Simulation summary

Q: What does DFT-HSE06 give for CaMgO₂ (R3̄m, no. 166) (in the MgCdO₂ lattice)?
A: The calculated smallest valence-to-conduction band gap at the same k-point is 6.267 eV.

Q: What does PBE0-1/3 give for ZrGe2C3 (Imm2) (remark: without LO-TO splitting)?
A: The highest Γ-point phonon frequency is 749 cm⁻¹.

Q: What does r2SCAN-L give for Mn₆N (P3̄1m, no. 162)?
A: The calculated bandgap energy is 0.0 eV.

Task: estimate the AK13 result for ordered Ba₀.₅Ca₀.₅C₂N₂S₂ (C2, no. 5).
Answer: electron effective mass 2.85 mₑ

Task: estimate the MS-PBEl result for ZnPt₄ (I4/m, no. 87).
Answer: volume 15 Å³ per atom

Q: What does MACE-MPA-0 (machine-learned potential) give for NbAlO₄ (F4̄3m, no. 216)?
A: The ΔHf is -2.9 eV per atom.

Task: estimate the LAK result for LiCu3 (Pm-3m) (+3.6% shear strain between [110] and [001]) (remark: doubtful).
Answer: DOS within ~0.2 eV of EF 0.343 states/eV per atom and ⟨vF⟩ 7.724 10⁵ m/s

Task: estimate the DFT-PBEsol result for Rh₅Mg (P6̄2m, no. 189) (under biaxial strain of +2% in the (0001) plane).
Answer: lowest optical phonon frequency at Γ (imaginary shown as negative) 126.4 cm⁻¹

Q: What does SevenNet-l3i5 (machine-learned potential) give for ordered Mg₂Pd₃Sb₀.₅As₀.₅ (C2/m, no. 12)?
A: The VRH shear modulus G is 15.61 GPa, the Young's modulus (Voigt–Reuss–Hill average) is 44.19 GPa, the highest Γ-point phonon frequency of the simulation cell is 266.9 cm⁻¹, the Poisson's ratio from the Hill-averaged bulk and shear moduli is 0.415, the aggregate compressional wave velocity VP is 3.718 km s⁻¹ and the vt (polycrystal) is 1.414 km s⁻¹.

Q: What does MS-PBEl give for Mo₅W₂Nb (I4/mmm, no. 139)?
A: The DOS within ~0.2 eV of EF is 0.523 states/eV per atom.

Q: What does PET-OMAD-S (machine-learned potential) give for ordered TaSi₀.₅Ge₀.₅ (P2/m, no. 10)?
A: The bulk modulus K is 175 GPa.

Task: estimate the WC result for CuSr (Cmcm, no. 63).
Answer: calculated bandgap energy 0.0 eV

Task: estimate the DFT-PBEsol result for RbIO₃ (R3c, no. 161) (remark: doubtful: it relaxed to a cell whose proportions differ from the given one's by over 8%).
Answer: highest Γ-point phonon frequency of the simulation cell 759.4 cm⁻¹

Q: What does DFT-r2SCAN give for B₇P₂As₃Sb₂ (R3m, no. 160)?
A: The lowest optical phonon frequency at Γ (imaginary shown as negative) is 66.53 cm⁻¹.

Q: What does DFT-r2SCAN give for TlGaAg₂O₄ (P3̄m1, no. 164)?
A: The mass density is 8.221 g/cm3, the mean distance to the closest neighbouring atom is 2.091 Å, the unit-cell parameter a is 3.181 Å, the c-axis length is 12.77 Å and the Tl-site bond length averaged over the 6 nearest neighbours is 2.235 Å.

Experiment gives InSe (layered) a band gap of 1.29 eV (indirect).
Q: What does DFT-HSE06 give for InSe (Pnnm, no. 58)?
A: The calculated bandgap energy is 1.8 eV.